Simulation summary

perovskite-phase GdScO<sub>3</sub>, coherently strained (001) film, biaxial ε<sub>∥</sub> = -3%, P21/m symmetry; r2SCAN+rVV10 (remark: not checked against measurements); average bond length d<sub>av</sub> of Gd 2.344 Å; min. Gd bond length 2.222 Å; effective CN of Gd atoms 6.2; largest Gd displacement magnitude u<sub>max</sub> from ideal positions 0.38 Å; average bond length d<sub>av</sub> of Sc 2.069 Å; min. Sc bond length 2.030 Å